crystal; case; method; remark; ¹⁷O C_Q [MHz]; EFG tensor asymmetry
indium zinc oxide (amorphous, 1 In per 3 Zn); "O atom (neighbours In at 2.11 Å (which has 5 O), In at 2.12 Å (6 O), In at 2.13 Å (3 O); 2.67 Å from the defect) at an O vacancy holding one H (charge -1; as H on metal; the missing O was bonded to 2 In and 2 Zn; nearest metals Zn at 2.1 Å, In at 2.2 Å, In at 2.3 Å, Zn at 2.8 Å and Zn at 3.0 Å)"; LAK on r2SCAN geometries; "such values missed their lab check; a learned potential made the glass; it may ionize in a larger cell; metals trap two of the electrons, and in HSE06 such forms are almost never as stable as charge +1"; 4.38; 0.62
indium gallium oxide (amorphous, 1 In per 1 Ga); O atom (bonded to 3 In and 1 Ga at 1.93 to 2.33 Å), no defects, quench #7; r2SCAN; "such values missed their lab check; a learned potential made the glass"; 2.91; 0.58